Crystal, Space group, System, Functional, Theoretical band gap E_g [eV]
B4 Ti3 V1, No. 8, "uniaxially strained by +1.5% along [100], zero transverse strain", optB88-vdW, 0.00
Cd1 Mo1 Zr2, No. 123, -, PBEsol, 0.00
Rb2ZrBr6, Fm-3m, -, HSE06+SOC, 3.72
Hg5 Se4 Te1, No. 160, constrained to the Cd₅Se₄Te lattice, r2SCAN, 0.00